DFT results

With DFT (r2SCAN), we obtain for the neutral Mo vacancy (VMo) in dimolybdenum nitride (Pmmn, orthorhombic) (under Mo-rich growth conditions, 2a site at x = 0.25, y = 0.25, z = 0.66) an E_f (unrelaxed) of 1.87 eV and a ΔM_net of 0.0 μB. With DFT (r2SCAN), we obtain for the neutral O vacancy (VO) in MgCd2O3 (Cmc21, orthorhombic) (8b position, fractional coordinates (0.15, 0.32, 0.9), oxygen-rich conditions) an E_f (unrelaxed) of 3.73 eV and a ΔM_net of 0.0 μB. Calculations on the neutral Zn vacancy (VZn) in antiperovskite Co3ZnC (Zn-rich regime) with DFT (r2SCAN) yield an E_f (unrelaxed) of 2.27 eV and a ΔM_net of 0.5 μB. Calculations on the neutral Pa vacancy (VPa) in Pb3Pa2Se8 (C2/m, monoclinic) (Pa-rich regime) with r2SCAN+rVV10 yield an E_f (unrelaxed) of 9.65 eV and a ΔM_net of 1 μB. Calculations on a neutral Se vacancy in Tb4N2Se3 (C2/m) (site 2a at 0 0 0, Se-rich) with DFT (r2SCAN) yield an E_f (unrelaxed) of 4.82 eV and a change in net magnetisation with 4f moments omitted of 0.0 μB. Calculations on the neutral Sc vacancy (VSc) in magnesium scandium sulfide thiospinel (Sc-rich regime) with DFT (r2SCAN) yield an E_f (unrelaxed) of 10.20 eV and a ΔM_net of 1 μB. With DFT (r2SCAN), we obtain for the neutral P vacancy (VP) in Be2Sn2As3P (C2, monoclinic) (P-rich regime) an E_f (unrelaxed) of 3.14 eV and a ΔM_net of 1 μB. Calculations on the neutral Ag vacancy (VAg) in ε-Ag3Sn (Pmmn, orthorhombic) (under Ag-rich growth conditions, 2a site at x = 0.25, y = 0.25, z = 0.17) with DFT (r2SCAN) yield an E_f (unrelaxed) of 0.50 eV and a ΔM_net of 0.0 μB. Calculations on a neutral O vacancy in AlRuO4 (P21/c) (site 4e at 0.15 0.2 0.35, O-rich) with DFT (r2SCAN) yield an E_f (unrelaxed) of 4.34 eV and a ΔM_net of 1.9 μB. With DFT (r2SCAN), we obtain for a neutral C vacancy in Y3SnC (Pm-3m) (C-rich) an E_f (unrelaxed) of 2.47 eV. With DFT (r2SCAN), we obtain for the neutral Sc vacancy (VSc) in LiMnSc4S8 (Cm, monoclinic) (under Sc-rich growth conditions, 2a site at x = 0.76, y = 0, z = 0.27) an E_f (unrelaxed) of 7.57 eV and a ΔM_net of -3 μB. Calculations on the neutral Sr vacancy (VSr) in Sr2Ti2Sb2OF2 (I4/mmm, tetragonal) (Sr-rich regime) with DFT (r2SCAN) yield an E_f (unrelaxed) of 5.06 eV and a ΔM_net of 0.0 μB.